Task: estimate the DFT-LDA result for rhombohedral InAl2GaO6 (indium aluminum gallium oxide) in R3, rhombohedral (remark: doubtful: it includes the strain energy of another functional's geometry).
Answer: energy of mixing from InGa3O6 and InAl3O6 in the R3 structure -2.620 meV/atom